{"compound": "Ge4N3P5", "space_group": "R3, #146", "method": "r2SCAN", "remark": "doubtful: the cell and its end members may not have kept one structure", "energy of mixing ΔE_mix (reference states: GeN2 and GeP2, both in space group Pa-3) [meV per atom]": 155.5}